Relaxed structures from a DFT study of the etch step (*Si)SiF3 + F(g) → *Si• + SiF4(g) (F• breaking the last Si-Si back bond) on Si(111), with one H on each top Si atom

They can include metastable forms and reference structures, such as a clean host or a free molecule. Learned potentials proposed many of the starting structures, and made any amorphous part.

A slab (F4H17Si55, net moment 1 μB), relaxed in r2SCAN+rVV10 with the first 27 atoms held:
76
Lattice="11.531 0 0 -5.7655 9.9861 0 0 0 27.5" pbc="T T F"
H 1.922 1.11 6
H 5.765 1.11 6
H 9.609 1.11 6
H 0 4.438 6
H 3.844 4.438 6
H 7.687 4.438 6
H -1.922 7.767 6
H 1.922 7.767 6
H 5.766 7.767 6
Si 1.922 1.11 7.496
Si 5.765 1.11 7.496
Si 9.609 1.11 7.496
Si 0 4.438 7.496
Si 3.844 4.438 7.496
Si 7.687 4.438 7.496
Si -1.922 7.767 7.496
Si 1.922 7.767 7.496
Si 5.766 7.767 7.496
Si 0 0 8.28
Si 3.844 0 8.28
Si 7.687 0 8.28
Si -1.922 3.329 8.28
Si 1.922 3.329 8.28
Si 5.766 3.329 8.28
Si -3.844 6.657 8.28
Si 0 6.657 8.28
Si 3.844 6.657 8.28
Si 0 0 10.63
Si 7.688 0 10.63
Si -1.922 3.328 10.63
Si 1.922 3.329 10.633
Si 5.765 3.329 10.633
Si -3.84 6.66 10.626
Si -0.004 6.66 10.626
Si 3.844 6.657 10.633
Si -1.922 9.982 10.626
Si 0.001 2.219 11.419
Si 3.844 2.213 11.413
Si 7.688 2.219 11.418
Si -1.921 5.547 11.415
Si 1.917 5.551 11.413
Si 5.771 5.551 11.413
Si -3.843 8.876 11.415
Si 0.001 8.876 11.415
Si 3.844 8.876 11.419
Si 0.001 2.219 13.771
Si 3.845 2.203 13.772
Si 7.688 2.218 13.77
Si -1.921 5.548 13.766
Si 1.91 5.555 13.771
Si 5.78 5.555 13.772
Si -3.843 8.876 13.765
Si 0.001 8.876 13.765
Si 3.845 8.876 13.771
Si 3.845 4.438 14.416
Si 1.919 1.106 14.537
Si 5.772 1.105 14.536
Si 9.61 1.109 14.533
Si -0.003 4.436 14.536
Si 7.694 4.435 14.536
Si -1.921 7.766 14.528
Si 1.923 7.771 14.536
Si 5.768 7.771 14.536
H 1.92 1.097 16.032
H 5.773 1.097 16.031
H 9.609 1.109 16.028
H -0.009 4.441 16.031
H 7.7 4.439 16.031
H -1.921 7.767 16.024
H 1.915 7.774 16.031
H 5.775 7.774 16.031
F 2.545 3.704 17.577
F 5.107 3.7 17.604
F 3.829 5.922 17.579
Si 3.822 4.445 18.087
F 3.804 4.453 19.647
